DFT results

With HSE03, we obtain for NaO in Cmce a calculated band gap of 4.11 eV.

Calculations on Ca1 Cd1 O8 Ti4 in Amm2 with GFN1-xTB (tight binding) yield a calculated band gap of 0.00 eV.